1. thermal (plasma-free) ALD of Mo on the (321) face of molybdenum with each Mo((CH₃)₃CN)2(N(CH₃)₂)2 dose followed by a dose of HCOOH, doses: 10 Pa for 2 s then 100 Pa for 10 s, with 5 s purges: a mean-field microkinetic model on RPBE//rev-vdW-DF2 (worse than guessing on published processes) (remark: this model missed its lab check; every site acts as a step edge in the model; the model has no sink for the precursor's carbon, so any that stays limits growth; saturation is unsure, as dense layers rebuild the surface; no growth of Mo, with solid Mo4O11 favoured; that may be false, as this functional puts deposition too far uphill; not yet steady) net Mo atom uptake per ALD cycle at 200 °C 0.00 atoms/nm²